HSE06 predicts that In4As3P [P-43m] has a calculated minimum direct band gap of 0.444 eV.

vdW-DF2 gives TaSi2C3 [P3m1] a calculated energy band gap of 0.00 eV.

MACE-MPA-0 (machine-learned potential) gives LiCuO2 [Cmcm] a ΔE (vs. C2/m phase) of 48.60 meV/atom.

PBE predicts that Ge3Sn [P-4m2] (+1.2% [110] uniaxial strain) has an average DOS within approximately ±0.2 eV of the Fermi level of 0.067 states/eV per atom, a ΔE vs. the undeformed cell of 0.753 meV/atom and a uniaxial stress (tension positive) of 0.794 GPa.

HSE06@PBE predicts that a 2D sheet of BiSb5Te9 (in-plane uniaxial ε = +2%, ⊥ shortest lattice translation) has a calculated minimum direct band gap of 1.224 eV.

PET-OMat-S (machine-learned potential) gives TiWSe5 [I4mm] a formation energy per atom of -0.17 eV/atom.

HSE06@PBE gives Ga4Al3As7 [Cm] (+2.4% (100) biaxial strain) a calculated minimum direct band gap of 1.461 eV.

PBEsol predicts that PbBrI [P3m1] (+0.8% (0001) biaxial strain) has a calculated energy band gap of 2.27 eV.

PET-OMat-S (machine-learned potential) gives HfRu2VO8 [P-4m2] a polycrystalline shear modulus in the Voigt-Reuss-Hill approximation of 41.79 GPa, a VRH-averaged elastic modulus E of 115.8 GPa, an elastic tensor component C11 of 283.8 GPa, an elastic tensor component C12 of 146.7 GPa, an elastic tensor component C13 of 124.8 GPa and an elastic tensor component C33 of 190.7 GPa.

PBEsol gives ZrHfO4 [C2/m] (remark: without LO-TO splitting) a highest optical phonon frequency at Γ of 768 cm^-1.

r2SCAN predicts that Fe2IrCo [Cmmm] has an average DOS within approximately ±0.2 eV of the Fermi level of 0.632 states/eV per atom, an electron spin polarization in an energy window around E_F of -36.82 % and a largest on-site spin moment of 3.079 Bohr magnetons.

r2SCAN predicts that NiAs-type AlP has an average DOS within approximately ±0.2 eV of the Fermi level of 0.119 states/eV per atom and an energy relative to wurtzite of 311.8 meV/atom.

MACE-MPA-0 (machine-learned potential) gives Cd3SeTe2 [Cm] (-0.5% [001] uniaxial strain) a ΔE vs. the undeformed cell of 0.053 meV/atom and a uniaxial stress (tension positive) of -0.098 GPa.

r2SCAN gives ZrMoN2 [P-6m2] an average DOS within approximately ±0.2 eV of the Fermi level of 0.453 states/eV per atom and a ⟨v_F⟩ of 2.672 10⁵ m/s.

RPBE predicts that HfNbO4 [Pc] (remark: doubtful: it includes the strain energy of another functional's geometry) has a formation energy per atom of -2.95 eV/atom.

PBEsol gives GaAlCO [P6_3mc] a lowest optical phonon frequency at Γ (imaginary shown as negative) of 75.45 cm^-1.